The V_Ga defect in hexagonal gallium mononitride (charge -2, spin 1/2, about Cs symmetry, nucleus: N with 3 Ga at 1.92 to 1.93 Å, with the most spin) was studied in r2SCAN on HSE06 geometries, where its quadrupole coupling eQVzz/h of ¹⁴N equals 3.56 MHz and its net spin on the atom (in its Voronoi cell) equals 0.784 electrons.
Within r2SCAN on HSE06 geometries, a vacancy of N next to interstitial H in beta-Si3N4 (space group P63/m) (charge +1, spin 1/2, on the N site with 3 Si at a mean 1.73 Å, about Cs symmetry, nucleus: N with 3 Si at 1.70 to 1.73 Å, 4.67 Å from the atom with the most spin) (remark: this charge is never the stable one) is found to have a quadrupole coupling eQVzz/h of ¹⁴N of -2.00 MHz and a net spin on the atom (in its Voronoi cell) of 0.035 electrons.